Relaxed structures from a DFT study of MoI3 adsorbed on Si-terminated Mo3Si(110) precovered with 17.7 Si per nm²

They can include metastable forms and reference structures, such as a clean host or a free molecule. Learned potentials proposed many of the starting structures, and made any amorphous part.

A slab (I3Mo49Si48), relaxed in rev-vdW-DF2 with the first 32 atoms held:
100
Lattice="11.9807 0 0 -3.9936 11.2955 0 0 0 25" pbc="T T F"
Si 5.99 0 6
Si 9.984 1.412 6
Si 1.997 2.824 6
Si 5.99 4.236 6
Si -1.997 5.648 6
Si 1.997 7.06 6
Si 5.99 8.472 6
Si -1.997 9.884 6
Mo 0.499 0.706 6.865
Mo 3.494 0.706 6.865
Mo -0.499 3.53 6.865
Mo 8.486 3.53 6.865
Mo 4.493 6.354 6.865
Mo 7.488 6.354 6.865
Mo 0.499 9.178 6.865
Mo 3.494 9.178 6.865
Mo 7.987 0.706 7.729
Mo 5.99 2.118 7.729
Mo 3.994 3.53 7.729
Mo 1.997 4.942 7.729
Mo 0 6.354 7.729
Mo -1.997 7.766 7.729
Mo 7.987 9.178 7.729
Mo 5.99 10.589 7.729
Mo 1.498 2.118 8.594
Mo 10.483 2.118 8.594
Mo 6.489 4.942 8.594
Mo 9.485 4.942 8.594
Mo 2.496 7.766 8.594
Mo 5.491 7.766 8.594
Mo -1.498 10.589 8.594
Mo 1.498 10.589 8.594
Si -0.008 4.236 9.434
Si 0.007 0.009 9.453
Si 3.985 1.391 9.462
Si 7.986 2.847 9.463
Si 4.002 5.658 9.466
Si 7.974 7.037 9.467
Si 0.006 8.477 9.459
Si 3.979 9.85 9.458
Mo 9.427 0.656 10.286
Mo 6.538 0.754 10.296
Mo 5.472 3.469 10.29
Mo 2.539 3.569 10.288
Mo 1.475 6.312 10.291
Mo -1.475 6.419 10.317
Mo -2.552 9.134 10.289
Mo 6.515 9.223 10.303
Mo -0.012 2.13 11.14
Mo 9.97 3.531 11.115
Mo 1.977 0.712 11.204
Mo 7.992 4.943 11.239
Mo 5.99 6.334 11.157
Mo 3.981 7.72 11.239
Mo 1.992 9.157 11.162
Mo -0.013 10.574 11.179
Mo 0.406 4.821 12.059
Mo 4.403 10.458 12.13
Mo 4.394 2.038 12.155
Mo 3.561 5.011 12.227
Mo 8.43 7.735 12.184
Mo -0.431 7.79 12.2
Mo 7.535 10.713 12.214
Mo 7.545 2.172 12.307
Si -1.969 9.752 12.644
Si 6.043 0.105 12.686
Si 9.919 1.326 12.664
Si 2.006 2.954 12.701
Si 5.901 4.136 12.706
Si -1.97 5.737 12.716
Si 1.881 6.893 12.706
Si 6.065 8.567 12.7
Si 0.972 9.419 13.493
Si 3.338 0.338 13.568
Si 0.657 1.122 13.603
Si -0.749 3.178 13.584
Si 7.115 6.106 13.594
Si 8.925 3.678 13.728
Si 4.785 6.67 13.692
Si 3.436 8.819 13.808
Si 5.972 10.556 14.279
Si 8.031 0.58 14.364
Si 5.745 2.165 14.437
Si 3.657 3.341 14.434
Si 8.442 9.682 14.395
Si 2.764 5.629 14.711
Si 0.585 4.737 14.808
Si -1.224 6.317 14.876
Si 6.906 4.162 15.096
Si -0.417 8.481 15.142
Si 8.289 7.456 15.168
Si 1.904 11.186 15.219
Si 1.52 2.508 15.424
Si 6.031 8.451 15.401
Si -1.59 10.586 15.535
Mo 3.859 7.437 15.932
Si 1.85 8.829 15.858
I 5.554 5.359 17.119
I 5.271 9.204 17.868
I 1.996 6.784 18.022

A slab (I3Mo49Si48), relaxed in rev-vdW-DF2 with the first 32 atoms held:
100
Lattice="11.9807 0 0 -3.9936 11.2955 0 0 0 25" pbc="T T F"
Si 5.99 0 6
Si 9.984 1.412 6
Si 1.997 2.824 6
Si 5.99 4.236 6
Si -1.997 5.648 6
Si 1.997 7.06 6
Si 5.99 8.472 6
Si -1.997 9.884 6
Mo 0.499 0.706 6.865
Mo 3.494 0.706 6.865
Mo -0.499 3.53 6.865
Mo 8.486 3.53 6.865
Mo 4.493 6.354 6.865
Mo 7.488 6.354 6.865
Mo 0.499 9.178 6.865
Mo 3.494 9.178 6.865
Mo 7.987 0.706 7.729
Mo 5.99 2.118 7.729
Mo 3.994 3.53 7.729
Mo 1.997 4.942 7.729
Mo 0 6.354 7.729
Mo -1.997 7.766 7.729
Mo 7.987 9.178 7.729
Mo 5.99 10.589 7.729
Mo 1.498 2.118 8.594
Mo 10.483 2.118 8.594
Mo 6.489 4.942 8.594
Mo 9.485 4.942 8.594
Mo 2.496 7.766 8.594
Mo 5.491 7.766 8.594
Mo -1.498 10.589 8.594
Mo 1.498 10.589 8.594
Si 0.006 0.001 9.457
Si 3.975 1.401 9.46
Si 8.008 2.855 9.466
Si -0.005 4.235 9.456
Si 4.01 5.657 9.451
Si 7.981 7.033 9.461
Si 0.008 8.485 9.462
Si 3.98 9.866 9.452
Mo 9.45 0.665 10.292
Mo 6.528 0.768 10.278
Mo 5.464 3.469 10.296
Mo 2.544 3.574 10.298
Mo 1.474 6.303 10.303
Mo -1.454 6.406 10.308
Mo -2.54 9.134 10.29
Mo 6.515 9.206 10.298
Mo 0.007 2.128 11.123
Mo 1.976 0.692 11.205
Mo 10.02 3.549 11.207
Mo 8.009 4.931 11.218
Mo 6.01 6.335 11.203
Mo 4.001 7.734 11.181
Mo 1.994 9.168 11.179
Mo 0.002 10.608 11.158
Mo 8.405 7.684 12.109
Mo 4.458 10.43 12.102
Mo 4.402 2.028 12.199
Mo 7.589 2.139 12.215
Mo 0.489 4.882 12.19
Mo 3.552 5.048 12.157
Mo -0.475 7.871 12.167
Mo 7.526 10.686 12.188
Si 6.098 0.103 12.661
Si 9.959 1.297 12.707
Si 2.021 2.908 12.691
Si 5.936 4.088 12.717
Si -1.889 5.766 12.707
Si 1.891 7.068 12.685
Si 6.071 8.513 12.74
Si -2.08 9.778 12.663
Si 0.597 9.724 13.476
Si -0.83 3.17 13.633
Si 7.288 5.874 13.633
Si 4.844 6.577 13.637
Si 3.155 8.99 13.627
Si 0.566 1.135 13.702
Si 8.724 3.798 13.71
Si 3.158 0.548 13.809
Si 8.152 0.643 14.338
Si 3.919 3.614 14.337
Si 2.189 5.403 14.33
Si 5.91 2.049 14.384
Si 5.902 10.36 14.372
Si 8.374 10.021 14.589
Si -1.69 6.587 14.908
Si 8.134 7.68 14.924
Si 0.105 8.064 15.077
Si 0.149 4.609 15.21
Si 2.031 11.021 15.184
Si 6.041 4.321 15.343
Si 1.866 2.813 15.373
Si 5.715 8.091 15.391
Si 2.455 7.532 15.453
Mo 1.704 0.393 15.865
Si -0.238 10.322 15.856
I 11.14 1.057 16.918
I 2.87 2.377 17.793
I -2.053 9.739 17.994

A slab (I3Mo49Si48), relaxed in rev-vdW-DF2 with the first 32 atoms held:
100
Lattice="11.9807 0 0 -3.9936 11.2955 0 0 0 25" pbc="T T F"
Si 5.99 0 6
Si 9.984 1.412 6
Si 1.997 2.824 6
Si 5.99 4.236 6
Si -1.997 5.648 6
Si 1.997 7.06 6
Si 5.99 8.472 6
Si -1.997 9.884 6
Mo 0.499 0.706 6.865
Mo 3.494 0.706 6.865
Mo -0.499 3.53 6.865
Mo 8.486 3.53 6.865
Mo 4.493 6.354 6.865
Mo 7.488 6.354 6.865
Mo 0.499 9.178 6.865
Mo 3.494 9.178 6.865
Mo 7.987 0.706 7.729
Mo 5.99 2.118 7.729
Mo 3.994 3.53 7.729
Mo 1.997 4.942 7.729
Mo 0 6.354 7.729
Mo -1.997 7.766 7.729
Mo 7.987 9.178 7.729
Mo 5.99 10.589 7.729
Mo 1.498 2.118 8.594
Mo 10.483 2.118 8.594
Mo 6.489 4.942 8.594
Mo 9.485 4.942 8.594
Mo 2.496 7.766 8.594
Mo 5.491 7.766 8.594
Mo -1.498 10.589 8.594
Mo 1.498 10.589 8.594
Si 0.006 0.001 9.459
Si 3.975 1.401 9.46
Si 8.007 2.854 9.465
Si -0.005 4.235 9.456
Si 4.01 5.657 9.451
Si 7.981 7.033 9.461
Si 0.008 8.485 9.462
Si 3.981 9.866 9.452
Mo 9.451 0.665 10.292
Mo 6.528 0.768 10.279
Mo 5.464 3.469 10.296
Mo 2.543 3.574 10.298
Mo 1.473 6.303 10.303
Mo -1.453 6.406 10.307
Mo -2.539 9.134 10.29
Mo 6.515 9.207 10.298
Mo 0.007 2.127 11.124
Mo 1.976 0.692 11.207
Mo 10.02 3.548 11.206
Mo 8.008 4.928 11.215
Mo 6.009 6.334 11.202
Mo 4.002 7.734 11.182
Mo 1.993 9.168 11.178
Mo 0.001 10.607 11.157
Mo 8.403 7.679 12.101
Mo 4.458 10.431 12.102
Mo 4.402 2.028 12.199
Mo 7.589 2.139 12.216
Mo 0.489 4.882 12.189
Mo 3.551 5.049 12.158
Mo -0.477 7.87 12.169
Mo 7.527 10.687 12.192
Si 6.097 0.102 12.662
Si 9.959 1.297 12.707
Si 2.022 2.909 12.691
Si 5.935 4.089 12.717
Si -1.89 5.764 12.705
Si 1.888 7.07 12.684
Si 6.075 8.514 12.741
Si -2.084 9.774 12.666
Si 0.591 9.726 13.478
Si -0.832 3.172 13.635
Si 7.287 5.874 13.631
Si 4.841 6.582 13.634
Si 3.157 8.988 13.623
Si 0.564 1.141 13.706
Si 8.723 3.799 13.709
Si 3.154 0.551 13.812
Si 8.15 0.639 14.337
Si 3.919 3.615 14.336
Si 2.189 5.407 14.329
Si 5.91 2.049 14.383
Si 5.902 10.359 14.376
Si 8.377 10.038 14.6
Si -1.691 6.594 14.904
Si 8.138 7.691 14.905
Si 0.105 8.068 15.082
Si 0.148 4.617 15.207
Si 2.026 11.025 15.187
Si 6.04 4.319 15.344
Si 1.867 2.825 15.38
Si 5.723 8.085 15.391
Si 2.457 7.536 15.454
Mo 1.701 0.408 15.872
Si -0.246 10.326 15.858
I 11.138 1.073 16.924
I 2.872 2.399 17.797
I -2.053 9.754 18.002
